## BaMoBiO6 (space group P312)
rMS-RPBEl results
electronic DOS in a window of about ±0.2 eV centered on the Fermi energy: 0.315 states/eV per atom

## YIr2Zn (space group R3m), lattice parameters set to YCo2Zn values
PBEsol results
electronic DOS in a window of about ±0.2 eV centered on the Fermi energy: 0.919 states/eV per atom
Fermi-surface average of vF: 2.650 10⁵ m/s